DFT results

crystal  system  theory  remark  reaction energy Er for occupying the vacant O site from ½F₂ (charge state going from 0 to +1, electron chemical potential at the CBM, negative if downhill) [eV]  reaction energy Er for occupying the vacant O site from ½F₂ (charge state going from +2 to +1, electron chemical potential at the CBM, negative if downhill) [eV]
O-site F dopant in low-density a-InGaZnO₄ (5.53 g/cc)  first shell of the O site before the defect is introduced: Zn at 1.98 Å, In at 2.15, 2.40 and 2.40 Å  HSE06  a learned potential made the glass; not checked against measurements; one site in one model  -4.06  -3.96